First-principles data

## ScAl [#221], beryllium impurity atoms dissolved, chemical-potential range limited by precipitation of the pure elements or by vacancies forming spontaneously, without other compounds as competing phases
PBEsol on r2SCAN geometries results
remark: the same calculation in r2SCAN missed its lab check; this route is in doubt
equilibrium Ea for Al-vacancy-assisted diffusion from the ground-state site, Sc-rich: 3.23 eV
activation energy for Al-vacancy-mediated diffusion at equilibrium under Al-rich conditions, referenced to the most stable site: 4.19 eV

## ruthenium aluminide (RuAl) [#221], antimony impurity atoms dissolved, chemical-potential range limited by precipitation of the pure elements or by vacancies forming spontaneously, without other compounds as competing phases
optB86b-vdW on r2SCAN geometries results
remark: the same calculation in r2SCAN missed its lab check; this route is in doubt
equilibrium Ea for Al-vacancy-assisted diffusion from the ground-state site, Ru-rich: 5.35 eV
activation energy for Al-vacancy-mediated diffusion at equilibrium under Al-rich conditions, referenced to the most stable site: 7.33 eV